r²SCAN run on BaPd5 (P6/mmm), r2SCAN structure finished: ballistic conductance per unit area across the (0001) plane = 0.765 ×10¹⁵ S/m², ballistic conductance per unit area across the (10-10) plane = 0.533 ×10¹⁵ S/m², ballistic conductance per unit area across the (11-20) plane = 0.536 ×10¹⁵ S/m², ballistic conductance per unit area across the (10-11) plane = 0.736 ×10¹⁵ S/m²
r²SCAN run on BaIn9Ir2 (P6/mmm), crystal structure from r2SCAN finished: ballistic conductance per unit area across the (0001) plane = 0.204 ×10¹⁵ S/m², ballistic conductance per unit area across the (10-10) plane = 0.155 ×10¹⁵ S/m², ballistic conductance per unit area across the (11-20) plane = 0.156 ×10¹⁵ S/m², ballistic conductance per unit area across the (10-11) plane = 0.194 ×10¹⁵ S/m²
r2SCAN + spin-orbit coupling run on metallic lithium (Fm-3m) (remark: not checked against measurements) finished: ballistic conductance per unit area across the (001) plane = 0.751 ×10¹⁵ S/m², ballistic conductance per unit area across the (110) plane = 0.795 ×10¹⁵ S/m², ballistic conductance per unit area across the (111) plane = 0.779 ×10¹⁵ S/m², mean ballistic G/A, averaged over all planes = 0.778 ×10¹⁵ S/m²
GGA-PBEsol run on SrCd2 (Imma), r2SCAN structure, axes a < b < c finished: ballistic conductance per unit area across the (001) plane = 0.380 ×10¹⁵ S/m², ballistic conductance per unit area across the (100) plane = 0.399 ×10¹⁵ S/m², ballistic conductance per unit area across the (010) plane = 0.374 ×10¹⁵ S/m², ballistic conductance per unit area across the (110) plane = 0.393 ×10¹⁵ S/m², ballistic conductance per unit area across the (101) plane = 0.397 ×10¹⁵ S/m², ballistic conductance per unit area across the (011) plane = 0.379 ×10¹⁵ S/m²
r2SCAN + spin-orbit coupling run on RuSiTi (Ima2), r²SCAN geometry, c < a < b setting finished: ballistic conductance per unit area across the (001) plane = 0.148 ×10¹⁵ S/m², ballistic conductance per unit area across the (100) plane = 0.309 ×10¹⁵ S/m², ballistic conductance per unit area across the (010) plane = 0.120 ×10¹⁵ S/m², ballistic conductance per unit area across the (110) plane = 0.282 ×10¹⁵ S/m², ballistic conductance per unit area across the (101) plane = 0.242 ×10¹⁵ S/m², ballistic conductance per unit area across the (011) plane = 0.153 ×10¹⁵ S/m²
LAK run on MgZn2-type BaNa2, crystal structure from r2SCAN (remark: a lower, magnetic state may exist) finished: ballistic conductance per unit area across the (0001) plane = 0.131 ×10¹⁵ S/m², ballistic conductance per unit area across the (10-10) plane = 0.211 ×10¹⁵ S/m², ballistic conductance per unit area across the (11-20) plane = 0.217 ×10¹⁵ S/m², ballistic conductance per unit area across the (10-11) plane = 0.207 ×10¹⁵ S/m²
r²SCAN run on GaMg3Ni2 (Fd-3m), crystal structure from r2SCAN finished: ballistic conductance per unit area across the (001) plane = 0.485 ×10¹⁵ S/m², ballistic conductance per unit area across the (110) plane = 0.508 ×10¹⁵ S/m², ballistic conductance per unit area across the (111) plane = 0.483 ×10¹⁵ S/m²
LAK run on CsCl-type GaIr (Pm-3m), crystal structure from r2SCAN finished: ballistic conductance per unit area across the (001) plane = 0.408 ×10¹⁵ S/m², ballistic conductance per unit area across the (110) plane = 0.383 ×10¹⁵ S/m², ballistic conductance per unit area across the (111) plane = 0.384 ×10¹⁵ S/m²
HSE run on Nb3AsTe3 (P63/m), r2SCAN structure finished: ballistic conductance per unit area across the (0001) plane = 0.197 ×10¹⁵ S/m², ballistic conductance per unit area across the (10-10) plane = 0.0919 ×10¹⁵ S/m², ballistic conductance per unit area across the (11-20) plane = 0.0917 ×10¹⁵ S/m², ballistic conductance per unit area across the (10-11) plane = 0.186 ×10¹⁵ S/m²
r²SCAN run on TiP-type HfAs (P63/mmc), r2SCAN structure finished: ballistic conductance per unit area across the (0001) plane = 0.216 ×10¹⁵ S/m², ballistic conductance per unit area across the (10-10) plane = 0.299 ×10¹⁵ S/m², ballistic conductance per unit area across the (11-20) plane = 0.305 ×10¹⁵ S/m², ballistic conductance per unit area across the (10-11) plane = 0.294 ×10¹⁵ S/m²
TASK run on α-MoSi2 (I4/mmm) (remark: not checked against measurements) finished: ballistic conductance per unit area across the (001) plane = 0.114 ×10¹⁵ S/m², ballistic conductance per unit area across the (100) plane = 0.106 ×10¹⁵ S/m², ballistic conductance per unit area across the (110) plane = 0.111 ×10¹⁵ S/m², ballistic conductance per unit area across the (101) plane = 0.122 ×10¹⁵ S/m², ballistic conductance per unit area across the (111) plane = 0.118 ×10¹⁵ S/m², mean ballistic G/A, averaged over all planes = 0.123 ×10¹⁵ S/m²
r²SCAN run on MnP-type molybdenum monoarsenide, DFT-r2SCAN optimised structure, b0 < a0 < c0 finished: ballistic conductance per unit area across the (111) plane = 0.409 ×10¹⁵ S/m²